Q: What does transition-state theory with Eckart tunneling on ωB97M-V//ωB97X-D3(BJ) give for the gas-phase reaction Rh(acac)(cod) + SiH₂Cl₂ = Rh(SiHCl₂)(cod) + acacH (Hacac: acetylacetone (enol), acac: acetylacetonate, cod: 1,5-cyclooctadiene) (remark: not checked against measurements)?
A: The log₁₀ reaction probability per collision (100 °C, high-pressure limit) is -15.1, the log₁₀ reaction probability per collision (200 °C, high-pressure limit) is -13.1, the log₁₀ reaction probability per collision (300 °C, high-pressure limit) is -11.7 and the log₁₀ reaction probability per collision (400 °C, high-pressure limit) is -10.7.